Simulation summary

(10-10)-oriented AlN whose outermost Al atoms each carry one OH and whose outermost N atoms each carry one H, Al atom (bonded to 3 C, and to O of the surface) of intact adsorbed AlMe3, surface coverage 1.08 nm⁻² | PBEsol ΔSCF on r2SCAN+rVV10 geometries (remark: not checked against measurements; the surface is metastable, as it has a lower form) | Al 2p3/2 core-level shift vs. Al bonded to 3 C in gas-phase Al(CH3)3 -2.53 eV
cubic Ir (space group Fm-3m), unsupported (111) film with a thickness of 5.12 nm, made, number of atomic layers N = 23 | r²SCAN (remark: this method missed its lab check on elements' work functions) | workfunction ϕ 5.52 eV
ligand-exchange pathway from SnHCl3 + SiH4 to SnH2Cl2 + SiH3Cl in the gas phase | PW6B95-D3(BJ)//ωB97X-D3(BJ) (remark: not checked against measurements) | activation enthalpy at 298 K relative to the separated reactants on the singlet surface 130.7 kJ mol⁻¹
pristine Mo(110), ordered monolayer of the carboxylic acid C7H5F9O2 (R-COOH → RCOO* + ½ H2, R = 1H,1H,2H,2H-perfluorohexyl), 2.86 molecules/nm², 1 per cell | rev-vdW-DF2 (remark: this kind of calculation missed its lab check; such tilts were far too large; a carboxylate has bent over, and binds through its carbon too) | inclination of the molecular tails to the surface normal 50 degrees
θ-Al2O3 (space group C2/m), N_O–H_i pair, charge +1, spin 1/2, on the O site with 3 Al at a mean 1.79 Å, about C1 symmetry, nucleus: Al with 5 O at 1.87 to 2.03 Å and 1 N at 1.91 Å, 1.91 Å from the atom with the most spin | DD-PBE0 on HSE06 geometries (remark: this charge is never the stable one) | ²⁷Al CQ -6.72 MHz | spin density integrated over the atom's Voronoi cell -0.002 electrons
wurtzite GaN (space group P63mc), Ca on Ga's site next to S on N's site, charge +1, spin 1/2, about Cs symmetry, nucleus: Ga with 4 N at 1.92 to 1.95 Å, 1.95 Å from the atom with the most spin, mean of 2 alike | HSE06 (remark: the isotropic part lacks core polarization) | Fermi contact term for ⁶⁹Ga -97.7 MHz | axial hyperfine coupling constant b of ⁶⁹Ga (with A∥ = a + 2b) 1.16 MHz
MFM capacitor at 0 V (ferroelectric: Pca21 Hf0.5Zr0.5O2 (111), both electrodes: Pt (111)), 6 cation planes thick, ordered alloy, fcc Pt strained to fit the film, abrupt single-domain model, polarization counted from cubic fluorite, with Si in place of all the outermost cations at its top interface, at the bottom electrode | PBEsol on r2SCAN+rVV10 geometries (remark: the same calculation in r2SCAN+rVV10 missed its lab check; an electrode reconstructed; rough, as the potential in the film isn't linear; includes any change in the interface's bonding) | change in electron Schottky barrier height on polarization reversal (P away from minus toward the electrode) -0.21 eV
cluster of 6 Cu atoms on adsorbate-free Ge(100) in the p(2×2) buckled-dimer reconstruction, lowest-energy isomer identified, without surface reaction | PBEsol (remark: the same calculation in r2SCAN+rVV10 missed its lab check; an atom lies within the surface; may include a change of the surface itself; includes the cost of raising sunken adatoms to the surface; includes a change of depth between the clusters; rests on an intact structure that is metastable against reacting with the surface) | E_detach (one atom to an isolated adatom) 0.08 eV
a Ga vacancy near the interface of pseudomorphic Al0.25Ga0.75N on GaN(0001), 4.2 Å into the GaN from interface 2, the N face, (000-1), of GaN against Al0.25Ga0.75N, at a site bonded to 4 N | HSE06 (remark: one site in one model; a metastable level; a broken-symmetry spin state; this method missed its lab check) | vertical trap level above EV of GaN, charge state +1 → 0 1.07 eV | reorganization energy in the final charge state, q = +1 → 0 0.36 eV | vertical trap level above EV of GaN, charge state 0 → +1 0.29 eV | reorganization energy in the final charge state, q = 0 → +1 0.43 eV | mass-weighted structural difference between the equilibrium geometries in charge states +1 and 0 1.8 amu^½ Å
hydroxylated monoclinic HfO2(001), with 7.6 bridging OH per nm², O atom (bonded to O and Hf of the surface; accepting an H bond from O) of adsorbed atomic O, coverage 0.95 per nm² | r2SCAN on r2SCAN+rVV10 geometries | O Bader charge (ground state) -0.61 e
short-circuited Rh(110)/Pca2_1-HfO2(001)/Rh(110) heterostructure, 8 cation planes thick, fcc Rh strained to fit the film, abrupt single-domain model, polarization counted from cubic fluorite, polarized from bottom to top, with one O moved from the film's outermost layer into the electrode at the bottom interface, one per 79 Å², neutral cell, planes counted from the interface that the polarization points away from | r2SCAN+rVV10 (remark: not checked against measurements) | layer-resolved defect-induced band shift vs. EF (cation layer 1) -0.15 eV | layer-resolved defect-induced band shift vs. EF (cation layer 2) -0.17 eV | layer-resolved defect-induced band shift vs. EF (cation layer 3) -0.15 eV | layer-resolved defect-induced band shift vs. EF (cation layer 4) -0.12 eV | layer-resolved defect-induced band shift vs. EF (cation layer 5) -0.09 eV | layer-resolved defect-induced band shift vs. EF (cation layer 6) -0.06 eV
Rh interstitial in a-Ge2As3Se5, averaged over the lowest-energy site in each cell | PBEsol on r2SCAN geometries (remark: not checked against measurements; a learned potential made the glass; the guest binds to a flaw of the glass in some cells) | charge-state transition level (+1/−1) referenced to the VBM 0.44 eV
hydroxylated α-cristobalite SiO2(101) (single silanols, 4.9 OH/nm²), band of the antisymmetric C-H stretch of CH3 bonded to Si (6 modes per cell) at the reacting site before the step O-SiMe3* + SiH2Cl2 → O-SiH2Cl* + SiMe3Cl (earlier: SiMe3(NMe2) binds at O-H and loses NMe2 as HNMe2), 1.6 nm² surface cell | PBEsol (remark: not checked against measurements) | per-cell infrared absorption intensity for light polarized normal to the surface 7.7 km/mol
an extra Ru atom in amorphous Y2Si2O7, charge +4, Fermi level at mid-gap, mean over cells' lowest sites | PBEsol on r2SCAN geometries (remark: not checked against measurements; a learned potential made the glass) | solution energy relative to a free Ru atom -2.10 eV
ferroelectric LiTaO3 (space group R3c), Nb on Li's site | G₀W₀@r2SCAN + r2SCAN relaxation energies (remark: less sure for a partly filled d or f shell; a charge may not be stable; the host's gap is unsure; not converged with the cell's size; not checked against measurements) | charge-state transition level (+3/+2) referenced to the VBM 4.29 eV | charge-state transition level (+2/+1) referenced to the VBM 4.54 eV | charge-state transition level (−1/−2) referenced to the VBM 4.89 eV
aqueous cleavage of the Si-O bond of Si(OH)3-OC(O)CH3 (a cluster model of deposited SiO2) by HF with H3O⁺, associative mechanism, 3 additional explicit waters, preformed etchant complex at 1 mol/L | ωB97M-V/SMD//B3LYP-D4 (remark: this method missed its lab check) | relative Gibbs energy of the pre-reactive complex (25 °C, separated reactants as zero) 23.3 kJ mol⁻¹ | first transition-state free energy with respect to infinitely separated reactants (silicon–fluorine bond formation and hydrogen transfer, 25 °C) 47.5 kJ mol⁻¹ | Gibbs free energy of the intermediate (adduct) relative to the separated reactants at 25 °C 6.6 kJ mol⁻¹ | Gibbs free energy of the product complex relative to the separated reactants at 25 °C -14.2 kJ mol⁻¹
bare GaAs(110) surface, C atom (bonded to O and 2 C; one of 2 alike) of intact adsorbed acetylacetone (enol), surface coverage 0.74 nm⁻² | r2SCAN ΔSCF on r2SCAN+rVV10 geometries (remark: not checked against measurements; less sure, as electrons probably drifted into a level that the hole pulls down) | core-level C 1s binding-energy shift relative to C bonded to O and 2 C in gaseous Hacac, C-O 1.25 Å, C-C 1.43 to 1.50 Å -0.98 eV | final-state (screening) part of the C 1s shift (relative to C bonded to O and 2 C in gaseous Hacac, C-O 1.25 Å, C-C 1.43 to 1.50 Å) -2.65 eV
reaction Ru(cymene)(chd)* → Ru(cymene)* + chd* on Ru(10-15) precovered with 11.8 H per nm², 1.69 nm² cell, chd: 1,3-cyclohexadiene, cymene: p-cymene | harmonic transition-state theory on optB88-vdW//rev-vdW-DF2 (remark: the same calculation in rev-vdW-DF2 missed its lab check on clean surfaces' barriers; the barrier may be far too high, as the path may not begin at the reactant's lowest pose; may be too fast, as any rise to the separated fragments isn't counted) | log10(sr) at 300 °C, with sr the reactive sticking coefficient without blocking by the layer 0.0
cubic SiC (3C, F-43m) doped with 7.6×10²⁰ cm⁻³ Tl (1.56% of the C sites), without spin-orbit coupling, periodic arrangement of neutral dopant atoms, undoped bulk r2SCAN cell dimensions | LAK on r2SCAN geometries (remark: not checked against measurements) | calculated centroid of the lowest majority-spin in-gap impurity band above the VBM 1.33 eV | calculated minimum energy of the lowest spin-majority impurity band in the band gap, measured from the valence band maximum 1.18 eV | calculated upper edge of the lowest impurity band for majority spin in the forbidden gap relative to the valence-band top 1.82 eV | occupied fraction of the lowest majority-spin defect band in the energy gap 100 % | Tl character of the lowest majority spin in-gap impurity band 32 % | Tl-neighbor fraction of the lowest majority-spin IB in the gap 26 %
amorphous SiO2 on an amorphous InGaZnO4 substrate, O atom (bonded to 2 Si at 1.79 to 1.91 Å and 1 In at 2.19 Å; 2.4 Å from the defect's centre; 0.4 Å into the amorphous SiO2 from the interface) at interstitial O (charge -2; 1.6 Å into the amorphous SiO2 from the interface) in a stack | r2SCAN ΔSCF on HSE06 geometries (remark: atoms' shifts narrowly missed their lab check; one small model of the interface; includes a wider rearrangement of the stack; atoms move off their sites; includes this model's interface dipole) | O 1s chemical shift from the average binding energy in the bulk-like region of the amorphous InGaZnO4 in the absence of the defect -0.87 eV
beta-Si3N4 (space group P63/m), Os on Si's site, charge +1, spin 1/2, about Cs symmetry, nucleus: N with 2 Si at 1.73 to 1.75 Å and 1 Os at 1.88 Å, 1.88 Å from the atom with the most spin, mean of 2 alike | DD-PBE0 on HSE06 geometries (remark: the sign means little, as η is near 1) | ¹⁴N NQCC -1.55 MHz
reaction Zr(CH3C(CH2)CH3)Cp2Cl* → ZrCp2Cl* + CH3C(CH2)CH3* on Al-terminated D023-ZrAl3(110) | harmonic transition-state theory on RPBE//rev-vdW-DF2 (remark: no saddle was found on the path) | log₁₀ of the forward rate constant kf (s⁻¹) at 200 °C 7.9 | log₁₀ of the forward rate constant kf (s⁻¹) at 300 °C 9.0 | log₁₀ of the forward rate constant kf (s⁻¹) at 400 °C 9.8 | log10 kb (s⁻¹ per site, unit coverages) at 300 °C 1.8
Zn-substituted Si3Ge (P-4m2, 6.25% of Ge atoms replaced, dopant density 7.5×10²⁰ cm⁻³), chemically ordered alloy, periodic neutral impurities, r2SCAN lattice of the undoped host, spin-orbit coupling neglected | LAK on r2SCAN geometries (remark: not checked against measurements) | penetration of the Fermi level into the valence band of the impurity-free host with as many holes in a uniform negative background 0.419 eV
cubic In2O3, N_i center, charge +2, spin 1/2, about C1 symmetry, nucleus: O with 1 N at 1.34 Å and 2 In at 2.27 to 2.32 Å, 1.34 Å from the atom with the most spin | HSE06 | p contribution to the site's PAW-sphere spin magnetisation 0.114 electrons
ZnO, Ir_Zn center, charge +2, spin 1/2, about Cs symmetry, nucleus: O with 4 Zn at 1.94 to 1.98 Å, 5.05 Å from the atom with the most spin, mean of 2 alike | PBEsol on HSE06 geometries (remark: sensitive to the k-mesh; rough, as it's sensitive to the k-mesh) | ¹⁷O isotropic hyperfine coupling constant -13.1 MHz | ¹⁷O anisotropic HFCC A_aniso (A∥ = A_iso + 2A_aniso) -1.05 MHz
gaseous Co(acac)(C2H4), name: (acetylacetonato)(ethylene)cobalt | ωB97M-V//ωB97X-D3(BJ) | 2S+1 (ground state) 3
bare Al(111), ordered monolayer of the phosphonic acid C2H7O3P (R-PO(OH)2 → RPO3H* + ½ H2, R = ethyl), 4.84 molecules per nm², 1 per cell | r2SCAN+rVV10 on rev-vdW-DF2 geometries (remark: not checked against measurements; a thicker slab binds a little more weakly) | ΔE_rxn per molecule (vs uncoated surface + gas, negative if favourable) -2.57 eV
c-BN, Be_B–Va_B pair, energetically preferred configuration in each charge state | HSE06 (remark: the pair may not be bound; not checked against measurements) | charge-state transition level (−1/−2) referenced to the VBM 2.76 eV | pressure coefficient of ε(-1/-2) − EV 4 meV/GPa | pressure coefficient of EC − ε(-1/-2) -1 meV/GPa
silicon (100) surface in the 2×1 reconstruction with one fluorine atom at each end of every dimer, etch step (*Si)2CF2 → the surface without it + CF2(g) (CF2 leaving; once the site has reacted with 1 F2; C in place of the reacting Si atom), cell area 1.18 nm² | RPBE//r2SCAN+rVV10 (remark: r2SCAN+rVV10 missed its lab check on desorption) | energy change on reaction to the separated products 2.48 eV
a free-standing (010) film of 6 cation layers cut from polar orthorhombic (Pca21) Hf0.5Zr0.5O2, polar axis c, Hf and Zr in alternate planes, 1×2 cell, bare | LDA on r2SCAN+rVV10 geometries (remark: not checked against measurements; it may have no barrier to the lower form; only metastable) | abs(E_vac(top face) − E_vac(bottom face)) 0.74 eV
amorphous InGaZnO4, O atom (bonded to 3 Ga; 3.43 Å from the defect) at interstitial H (charge -1; as H on metal; nearest metals Zn at 1.6 Å, In at 1.9 Å, Zn at 2.5 Å, Ga at 3.5 Å and Ga at 3.5 Å) | r²SCAN (remark: not checked against measurements; a learned potential made the glass; usually not the lowest form at this charge; without the cell's charged background, about 0.2 eV higher per unit of positive charge; with the core hole its sign may differ) | O 1s binding energy shift in the initial-state approximation, relative to the O mean in the pristine film 0.17 eV | defect-induced initial-state shift in the O 1s binding energy of the same atom -0.33 eV
Cu (space group Fm-3m), Ag-P pair (Ag on Cu's site and P on Cu's site), 108-site supercell, 2.68 Å apart, on lattice sites 2.53 Å apart, sharing 4 host neighbours | PBEsol on rescaled r2SCAN geometries (remark: the same calculation in r2SCAN missed its lab check on indium's pairs in Cu and Ag) | Eb (positive if bound) -0.077 eV